Task: estimate the PBE0 result for P substituting for O (3-fold site) in M-type GdTaO4 (C2/c) (1 in 16).
Answer: calculated highest occupied to lowest unoccupied eigenvalue gap 2.192 eV, cell spin magnetic moment 29 μ_B and maximum local spin moment 6.954 μ_B

Task: estimate the HSE06 result for a neutral vacant W site (Va_W) (next to 6 Se) in Se2 Te4 W3 (P-6m2, hexagonal) (36 atoms per supercell) (remark: doubtful: the moment doesn't fit the electron count, so bands are partly filled on this k-mesh).
Answer: calculated highest occupied to lowest unoccupied eigenvalue gap 0.000 eV, cell spin magnetic moment 1.5 μ_B and maximum local spin moment 0.183 μ_B

Task: estimate the LDA result for S substituting for Te in Cu2HgSnTe4 (I-42m) (1 in 16).
Answer: calculated highest occupied to lowest unoccupied eigenvalue gap 0.000 eV

Q: What does rSCAN give for Te incorporated on the P sublattice (Te_P) in pyrite-type PtP2 (Pa-3, cubic) (1/32 substitution)?
A: The calculated highest occupied to lowest unoccupied eigenvalue gap is 0.000 eV.

Q: What does r²SCAN0 give for a neutral vacant O site (Va_O) (site 1 of 4) in Fe2 O7 P2 (P21/c, monoclinic) (44 atoms per supercell)?
A: The calculated highest occupied to lowest unoccupied eigenvalue gap is 5.182 eV, the cell spin magnetic moment is 32 μ_B and the maximum local spin moment is 3.628 μ_B.

Task: estimate the PBE0 result for a neutral F self-interstitial (F_i) in F6 Na1 Sr1 V1 (P312, trigonal) (27 atoms per supercell).
Answer: calculated highest occupied to lowest unoccupied eigenvalue gap 1.043 eV, cell spin magnetic moment 5 μ_B and maximum local spin moment 1.629 μ_B

Q: What does PBEsol give for a neutral Mn self-interstitial (Mn_i) in Ba1 Mn1 O8 S2 (R-3, rhombohedral) (36 atoms per supercell) (remark: doubtful: two programs disagree under PBEsol)?
A: The calculated highest occupied to lowest unoccupied eigenvalue gap is 0.560 eV.

Task: estimate the r²SCAN0 result for neutral Cd on the Sn site (Cd_Sn) (site 3 of 3) in Cd2 O6 Sn3 Zn1 (Cm, monoclinic) (24 atoms per supercell).
Answer: calculated highest occupied to lowest unoccupied eigenvalue gap 1.255 eV